1. rhombohedral Pb2CrOsO6 in #148: r²SCAN+rVV10 net magnetic moment 0.00 μB per atom
2. tetragonal Sr8Ni in #119: DFT (r2SCAN) net magnetic moment 0.06 μB per atom
3. Ca3La2Pb3 in P63/mcm: DFT (r2SCAN) net magnetic moment 0.00 μB per atom
4. hexagonal ScNi2Ga in #194: DFT-PBE net magnetic moment 0.00 μB per atom
5. rhombohedral MoFeCo4Ga2 in #166: DFT (r2SCAN) net magnetic moment 1.00 μB per atom
6. tetragonal UAsN in #129: r²SCAN+rVV10 net magnetic moment 0.61 μB per atom
7. monoclinic Tl2Cd3PoTe3 in #11: r²SCAN+rVV10 net magnetic moment 0.00 μB per atom
8. Ca2MgWO6 in P21/c: hybrid DFT (HSE06) net magnetic moment 0.00 μB per atom